{"compound": "AlGaZnGeN4", "space_group": "I-4", "system": "temperature: 600, bands: hse06, doping: 21", "method": "Boltzmann transport at a constant relaxation time (r2SCAN's bands fitted to HSE06's, with spin-orbit coupling)", "peak thermoelectric power factor (PF) for electrons at 600 K with a constant relaxation time of 10 fs [μW/(cm K²)]": 5.6, "maximum n-type power factor along the best axis at 600 K (τ = 10 fs) [μW/(cm K²)]": 5.7, "p-type Seebeck coefficient S (CRTA, p = 10²¹ cm⁻³, T = 600 K) [μV K⁻¹]": 184, "conductivity effective mass m*c at 600 K for a hole concentration of 10²¹ cm⁻³ [m_0]": 1.25, "hole complexity factor at 600 K and p = 10²¹ cm⁻³": 6.1, "(S²σ)_max for hole doping (CRTA, τ = 10 fs, T = 600 K) [μW/(cm K²)]": 76.2}
{"compound": "ZnInAlGeN4", "space_group": "I-4", "system": "temperature: 600, bands: hse06, doping: 21", "method": "Boltzmann transport at a constant relaxation time (r2SCAN's bands fitted to HSE06's, with spin-orbit coupling)", "peak thermoelectric power factor (PF) for electrons at 600 K with a constant relaxation time of 10 fs [μW/(cm K²)]": 5.3, "maximum n-type power factor along the best axis at 600 K (τ = 10 fs) [μW/(cm K²)]": 5.3, "n-type power factor anisotropy at 600 K (best-axis peak over worst-axis value at the same doping)": 1.0, "p-type Seebeck coefficient S (CRTA, p = 10²¹ cm⁻³, T = 600 K) [μV K⁻¹]": 171, "conductivity effective mass m*c at 600 K for a hole concentration of 10²¹ cm⁻³ [m_0]": 1.44, "hole complexity factor at 600 K and p = 10²¹ cm⁻³": 4.2}
{"compound": "AgP3Se6", "space_group": "C2", "method": "Boltzmann transport at a constant relaxation time (r2SCAN's bands fitted to HSE06's, with spin-orbit coupling)", "peak thermoelectric power factor (PF) for electrons at 600 K with a constant relaxation time of 10 fs [μW/(cm K²)]": 19.2, "maximum n-type power factor along the best axis at 600 K (τ = 10 fs) [μW/(cm K²)]": 26.0, "(S²σ)_max for hole doping (CRTA, τ = 10 fs, T = 600 K) [μW/(cm K²)]": 11.7, "best-axis power factor S²σ at optimal hole doping at 600 K for a relaxation time of 10 fs [μW/(cm K²)]": 17.1, "conductivity effective mass m*c at 600 K for an electron concentration of 10²¹ cm⁻³ [m_0]": 1.08, "thermoelectric power for 10²¹ electrons/cm³ at 600 K assuming a constant relaxation time [μV K⁻¹]": -81}
{"compound": "pyrite-type PtP2", "space_group": "Pa-3", "method": "Boltzmann transport at a constant relaxation time (r2SCAN's bands fitted to HSE06's, with spin-orbit coupling)", "peak thermoelectric power factor (PF) for electrons at 600 K with a constant relaxation time of 10 fs [μW/(cm K²)]": 64.1, "maximum n-type power factor along the best axis at 600 K (τ = 10 fs) [μW/(cm K²)]": 64.1, "(S²σ)_max for hole doping (CRTA, τ = 10 fs, T = 600 K) [μW/(cm K²)]": 73.4, "best-axis power factor S²σ at optimal hole doping at 600 K for a relaxation time of 10 fs [μW/(cm K²)]": 73.4, "conductivity effective mass m*c at 600 K for an electron concentration of 10²¹ cm⁻³ [m_0]": 1.43, "thermoelectric power for 10²¹ electrons/cm³ at 600 K assuming a constant relaxation time [μV K⁻¹]": -180}
{"compound": "Cu4Ge3O8", "space_group": "R-3m", "system": "temperature: 600, doping: 21", "method": "r2SCAN with spin-orbit coupling", "peak thermoelectric power factor (PF) for electrons at 600 K with a constant relaxation time of 10 fs [μW/(cm K²)]": 8.2, "maximum n-type power factor along the best axis at 600 K (τ = 10 fs) [μW/(cm K²)]": 10.5, "conductivity effective mass m*c at 600 K for a hole concentration of 10²¹ cm⁻³ [m_0]": 3.26, "(S²σ)_max for hole doping (CRTA, τ = 10 fs, T = 600 K) [μW/(cm K²)]": 39.3, "best-axis power factor S²σ at optimal hole doping at 600 K for a relaxation time of 10 fs [μW/(cm K²)]": 45.8}
{"compound": "cubic CdCsBr3", "system": "temperature: 600, bands: hse06, doping: 21", "method": "Boltzmann transport at a constant relaxation time (r2SCAN's bands fitted to HSE06's, with spin-orbit coupling)", "peak thermoelectric power factor (PF) for electrons at 600 K with a constant relaxation time of 10 fs [μW/(cm K²)]": 5.0, "maximum n-type power factor along the best axis at 600 K (τ = 10 fs) [μW/(cm K²)]": 5.0, "n-type power factor anisotropy at 600 K (best-axis peak over worst-axis value at the same doping)": 1.0, "p-type Seebeck coefficient S (CRTA, p = 10²¹ cm⁻³, T = 600 K) [μV K⁻¹]": 159, "conductivity effective mass m*c at 600 K for a hole concentration of 10²¹ cm⁻³ [m_0]": 1.43, "hole complexity factor at 600 K and p = 10²¹ cm⁻³": 3.6}
{"compound": "stannite-type ZnCu2SiS4", "system": "temperature: 600, bands: hse06, doping: 21", "method": "Boltzmann transport at a constant relaxation time (r2SCAN's bands fitted to HSE06's, with spin-orbit coupling)", "peak thermoelectric power factor (PF) for electrons at 600 K with a constant relaxation time of 10 fs [μW/(cm K²)]": 5.6, "maximum n-type power factor along the best axis at 600 K (τ = 10 fs) [μW/(cm K²)]": 6.1, "n-type power factor anisotropy at 600 K (best-axis peak over worst-axis value at the same doping)": 1.3, "p-type Seebeck coefficient S (CRTA, p = 10²¹ cm⁻³, T = 600 K) [μV K⁻¹]": 157, "conductivity effective mass m*c at 600 K for a hole concentration of 10²¹ cm⁻³ [m_0]": 1.41, "hole complexity factor at 600 K and p = 10²¹ cm⁻³": 3.5}
{"compound": "CsMgBr3", "space_group": "Pm-3m", "system": "temperature: 600, bands: hse06, doping: 21", "method": "Boltzmann transport at a constant relaxation time (r2SCAN's bands fitted to HSE06's, with spin-orbit coupling)", "peak thermoelectric power factor (PF) for electrons at 600 K with a constant relaxation time of 10 fs [μW/(cm K²)]": 6.1, "maximum n-type power factor along the best axis at 600 K (τ = 10 fs) [μW/(cm K²)]": 6.1, "n-type power factor anisotropy at 600 K (best-axis peak over worst-axis value at the same doping)": 1.0, "p-type Seebeck coefficient S (CRTA, p = 10²¹ cm⁻³, T = 600 K) [μV K⁻¹]": 159, "conductivity effective mass m*c at 600 K for a hole concentration of 10²¹ cm⁻³ [m_0]": 1.80, "hole complexity factor at 600 K and p = 10²¹ cm⁻³": 2.5}
{"compound": "Cd2RbCsBr6", "space_group": "R32", "system": "temperature: 600, bands: hse06, doping: 21", "method": "Boltzmann transport at a constant relaxation time (r2SCAN's bands fitted to HSE06's, with spin-orbit coupling)", "peak thermoelectric power factor (PF) for electrons at 600 K with a constant relaxation time of 10 fs [μW/(cm K²)]": 5.7, "maximum n-type power factor along the best axis at 600 K (τ = 10 fs) [μW/(cm K²)]": 6.0, "n-type power factor anisotropy at 600 K (best-axis peak over worst-axis value at the same doping)": 1.1, "p-type Seebeck coefficient S (CRTA, p = 10²¹ cm⁻³, T = 600 K) [μV K⁻¹]": 144, "conductivity effective mass m*c at 600 K for a hole concentration of 10²¹ cm⁻³ [m_0]": 1.68, "hole complexity factor at 600 K and p = 10²¹ cm⁻³": 2.2}
{"compound": "Ag3PSe4", "space_group": "Pmn21", "system": "temperature: 600, bands: hse06, doping: 21", "method": "Boltzmann transport at a constant relaxation time (r2SCAN's bands fitted to HSE06's, with spin-orbit coupling)", "peak thermoelectric power factor (PF) for electrons at 600 K with a constant relaxation time of 10 fs [μW/(cm K²)]": 5.8, "maximum n-type power factor along the best axis at 600 K (τ = 10 fs) [μW/(cm K²)]": 21.2, "n-type power factor anisotropy at 600 K (best-axis peak over worst-axis value at the same doping)": 3.9, "p-type Seebeck coefficient S (CRTA, p = 10²¹ cm⁻³, T = 600 K) [μV K⁻¹]": 113, "conductivity effective mass m*c at 600 K for a hole concentration of 10²¹ cm⁻³ [m_0]": 1.48, "hole complexity factor at 600 K and p = 10²¹ cm⁻³": 1.7}
{"compound": "SrCdO2", "space_group": "I41/amd", "method": "Boltzmann transport at a constant relaxation time (r2SCAN's bands fitted to HSE06's, with spin-orbit coupling)", "peak thermoelectric power factor (PF) for electrons at 600 K with a constant relaxation time of 10 fs [μW/(cm K²)]": 6.5, "maximum n-type power factor along the best axis at 600 K (τ = 10 fs) [μW/(cm K²)]": 8.2, "(S²σ)_max for hole doping (CRTA, τ = 10 fs, T = 600 K) [μW/(cm K²)]": 113.9, "best-axis power factor S²σ at optimal hole doping at 600 K for a relaxation time of 10 fs [μW/(cm K²)]": 158.5, "conductivity effective mass m*c at 600 K for a hole concentration of 10²¹ cm⁻³ [m_0]": 1.32, "p-type Seebeck coefficient S (CRTA, p = 10²¹ cm⁻³, T = 600 K) [μV K⁻¹]": 231}
{"compound": "RuPo2", "space_group": "Pa-3", "system": "temperature: 600, bands: hse06, doping: 21", "method": "Boltzmann transport at a constant relaxation time (r2SCAN's bands fitted to HSE06's, with spin-orbit coupling)", "peak thermoelectric power factor (PF) for electrons at 600 K with a constant relaxation time of 10 fs [μW/(cm K²)]": 5.6, "maximum n-type power factor along the best axis at 600 K (τ = 10 fs) [μW/(cm K²)]": 5.6, "n-type power factor anisotropy at 600 K (best-axis peak over worst-axis value at the same doping)": 1.0, "p-type Seebeck coefficient S (CRTA, p = 10²¹ cm⁻³, T = 600 K) [μV K⁻¹]": 148, "conductivity effective mass m*c at 600 K for a hole concentration of 10²¹ cm⁻³ [m_0]": 1.24, "hole complexity factor at 600 K and p = 10²¹ cm⁻³": 3.7}